compound, space group, system, theory, surface energy σ [J/m2]
FeB2 (100) surface, Pnma, non-spin-polarized, r²SCAN, 2.85